Calculated properties

When the reaction O-Si(NCO)3* + H2O → O-Si(NCO)2(OH)* + HNCO (co-reactant's ligand exchange; following O-H* + Si(NCO)4 → O-Si(NCO)3* + HNCO; the grafted Si is bonded to one O of the surface) on amorphous SiO2 with 4.1 OH per nm² (1.45 nm² cell) is calculated with rev-vdW-DF2//r2SCAN+rVV10 (remark: r2SCAN+rVV10 missed its lab check on barriers; a higher saddle may lie on the way; one patch of a glass that a learned potential made), the activation energy Ea measured from the adsorbed state is 0.76 eV, the TS energy relative to isolated reactants is 0.25 eV and the backward activation energy from the adsorbed product complex is 1.18 eV.